formula & system & method & remark & result \\
\hline
abstraction Pt(CH3)2(CO)2(g) + CH3(g) → Pt(CH2)(CH3)(CO)2(g) + CH4(g) & - & transition-state theory with Eckart tunneling on PW6B95-D3(BJ)//ωB97X-D3(BJ) & not checked against measurements & log₁₀ of the second-order rate constant (cm³ molecule⁻¹ s⁻¹) in the infinite-pressure limit at 100 °C -17.4; log₁₀ of the second-order rate constant (cm³ molecule⁻¹ s⁻¹) in the infinite-pressure limit at 200 °C -16.7; log₁₀ of the second-order rate constant (cm³ molecule⁻¹ s⁻¹) in the infinite-pressure limit at 300 °C -16.1; log₁₀ of the second-order rate constant (cm³ molecule⁻¹ s⁻¹) in the infinite-pressure limit at 400 °C -15.6 \\
Pca2₁ ZrO2 with Ge on 6.25% and Ce on 6.25% of the cation sites & zero external stress, random alloy modelled by one Zr28Ge2Ce2O64 SQS & LDA & linear only in small fields & mean static dielectric constant at fixed strain 32.1; low-frequency dielectric constant along [100], the long axis, at constant strain 22.2; ε22(0), electronic plus ionic, at fixed strain 30.5; clamped static relative permittivity along the polar axis c 43.6 \\
dissociation step *CHCCH → *CHC + *CH on the (100) facet of Rh & - & rev-vdW-DF2 & this method missed its lab check & transition-state energy relative to the adsorbed reactant 0.86 eV \\
abstraction IrCl(CO)3(g) + CH3(g) → Ir(CO)3(g) + CH3Cl(g) & - & ωB97X-D3(BJ) & - & reaction entropy ΔSr (298 K, 1 bar) 13.4 J/(mol K); change in zero-point energy on reaction 14.8 kJ/mol \\
p(2×2)-O on Ru(0001) at a quarter monolayer in hcp hollows & band of the C-C stretch of CH bonded to two C and Ru (mixed with the bend of CH bonded to two C and Ru; the highest in wavenumber of 4 such; 2 modes per cell) at the reacting site after the step RuCp2 → Ru(C5H5)* + C5H5*, 1.0 nm² per periodic cell & rev-vdW-DF2 & such values missed their lab check in r2SCAN+rVV10; another conformer than in r2SCAN+rVV10; the product may have lower forms & ω_harm (intensity-weighted mean) 1339 cm^-1 \\
free-standing Hf0.5Zr0.5O2 slab (parent phase: polar orthorhombic Pca21, orientation: (111), cation layers: 5) & polar axis: c, ordering: alternate Hf/Zr planes, positive face: F⁻ added, negative face: O → F, count on each face: 2 per 45 Å² cell & r2SCAN on r2SCAN+rVV10 geometries & not checked against measurements; includes the effect of the field from its faces' net charge & surface excess energy per unit area, averaged over the top and bottom surfaces and referenced to the crystal and free HF and H2O at 0 K 0.391 J m-2; relative energy ΔE with the bulk m-phase (P21/c) and isolated HF and H2O at 0 K as reference states 165.4 meV per cation \\
bare Ir(111) slab & O atom (in C5O5W; bonded to C; O-C 1.17 Å; one of 2 alike) of the adsorbed product of the step W(CO)6 → W(CO)5* + CO*, surface coverage 0.98 nm⁻² & PBEsol ΔSCF on r2SCAN+rVV10 geometries & its lab check passed, but had no case like this; the product may have lower forms & binding energy of the O 1s photoemission line (zero at the Fermi level, calibrated using one measured line) 530.92 eV \\
clean Cu2O(111) & C atom (in C2H6Ga; bonded to 3 H and Ga; one of 2 alike) of reacted GaMe3 (split into C2H6Ga (on O) and CH3O (with O from the slab, with no bond to the surface)), surface coverage 0.81 nm⁻² & r2SCAN ΔSCF on r2SCAN+rVV10 geometries & its lab check passed, but had no case like this; another termination may be more stable; the surface is metastable, as it has a lower form; includes a rearrangement of the slab; other products may be lower & BE(C 1s) relative to E_vac of the surface prior to adsorption (single-line experimental calibration) 288.70 eV \\
atomic Cl adsorbed on Co/Si-terminated CoSi(100) precovered with 2.6 acac per nm² & 1.56 nm² cell, acac: acetylacetonate & optB88-vdW//rev-vdW-DF2 & the same calculation in rev-vdW-DF2 missed its lab check on clean surfaces; the clean surface's cell may differ in width & ΔΔE_ads vs. clean surface (positive = weaker binding) 0.10 eV \\
AlN & N_i–S_N center, lowest-energy structure taken separately for each charge & DD-r2SCAN & the pair may not be bound; not checked against measurements & minimum principal component of the elastic dipole tensor, charge state +1, Fermi level at the valence band maximum (positive for expansion) 18.6 eV; middle principal elastic dipole moment at charge +1, Fermi level at VBM (sign convention: positive expands the crystal) 25.4 eV; largest principal value of the elastic dipole tensor in charge state +1 with the Fermi level at the VBM (positive for lattice expansion) 29.2 eV \\
OH-terminated α-cristobalite SiO2(101) with 4.9 OH nm⁻² as single silanols & reaction O-H* + Ti(OEt)4 → O-Ti(OEt)3* + EtOH (first ligand exchange), A_cell = 1.63 nm² & HSE06-D3(BJ)//r2SCAN+rVV10 with a ωB97M-V cluster correction & r2SCAN+rVV10 missed its lab check on barriers & activation energy from the adsorbed state 0.28 eV; barrier height measured from the separated reactants -1.22 eV; reverse barrier from the adsorbed products 0.58 eV; effective barrier with desorption included (largest climb from any state to a later one along the reaction path) 0.72 eV \\
beta-Ga2O3 & V_O–Ca_Ga center, charge +1, on the Ga site with 4 O at 1.84 to 1.87 Å, the O site with 3 Ga at 1.84 to 1.94 Å and the Ga site with 6 O at 1.94 to 2.07 Å, atom: O with 2 Ga at 1.80 to 1.89 Å and 1 Ca at 2.17 Å, 2.2 Å from the defect & PBEsol ΔSCF on r2SCAN geometries & such values missed their lab check & O 1s core-level shift relative to the same site in the perfect crystal -0.44 eV; O 1s binding energy minus its site-averaged value in the defect-free lattice -0.66 eV \\
Si28B6P4O75 model of BPSG with three B and two P for every 14 Si & reaction B-O + CH3OH → B-OCH3 + H-O of one molecule with one B-O bond, single B–O bond (1.37 Å) selected for a low-lying transition state, with the B under attack coordinated by 3 O and the leaving O coordinated by 1 B + 1 Si, angle to the bond 125°, product state & r2SCAN+rVV10 & the glass is a bond-switching model & interatomic distance from the attacked B center to the leaving-group O 2.20 Å; distance between the attacked B and the O of the molecule 1.36 Å; interatomic distance between the reacting molecule's O and the migrating H 3.17 Å; O···H distance (leaving atom to transferred atom) 0.97 Å \\
O interstitial near the SiO2/Si3N4 interface & distance to interface 2 = 1.5 Å, in a-Si3N4, CN(Si) = 3 at q = +2, CN(Si) = 2 at q = -2 & TASK & one site in one model; includes a wider rearrangement of the stack; the defect moves or rebonds away from this site; the same calculation in HSE06 missed its lab check & U_eff (q = +1) 0.37 eV \\
gas-phase protolysis Al(CH3CH(CH3)O)(CH3)2 + CH3C(O)OH → Al(CH3C(O)O)(CH3)2 + CH3CH(CH3)OH & - & CCSD(T)//ωB97X-D3(BJ) & - & ΔrH(298 K) -75.9 kJ/mol \\
clean NiAl(110) surface & ordered monolayer of the thiol C10H5F17S (R-SH → RS* + ½ H2, R = 1H,1H,2H,2H-perfluorodecyl), 3.46 molecules/nm², 2 per cell & rev-vdW-DF2 & this kind of calculation missed its lab check; such tilts were far too large & avg. tail tilt vs. surface normal 35 deg \\